compound & symmetry & system & functional & result & expt. \\
\hline
monoclinic Zr$_{3}$CN$_{2}$ & C2/m, monoclinic & +5.4% shear strain between [001] and [010] & PW91 & density of states N(E) averaged over approximately E$_{F}$ ± 0.4 eV 0.291 states/eV per atom & - \\
tetragonal Mn$_{3}$SnN & P-4m2, tetragonal & - & PBE & density of states N(E) averaged over approximately E$_{F}$ ± 0.4 eV 0.889 states/eV per atom; largest on-site spin moment 2.183 μB & Mn3SnN (T1 tetragonal (c/a > 1)): ordered moment 3.5 μB (for Mn, Mn(III) site, approximate, preliminary data, neutron diffraction) \\